GaHg2CuTe4 (I-4, #82) | r²SCAN | formation energy from the elements: -0.27 eV/atom
NiRu2W (P4/mmm, #123) | GGA-PBEsol | formation energy from the elements: -0.05 eV/atom
ordered Mg0.25Hg0.75S (C2/m, #12) | HSE | formation energy from the elements: -0.44 eV/atom
ZrGeC2 (P3m1, #156) | r²SCAN | formation energy from the elements: 0.11 eV/atom
Ru2PdPtO8 (Immm) | SevenNet-0 (machine-learned potential) | formation energy from the elements: -0.75 eV/atom
NiCrF6 (R-3, #148) | HSE | formation energy from the elements: -2.56 eV/atom
ordered Ti0.5Hf0.5VN2 (P3m1, #156) | GGA-PBEsol | formation energy from the elements: -1.41 eV/atom
PdBa3As4 (Immm, #71) | r²SCAN | formation energy from the elements: -1.08 eV/atom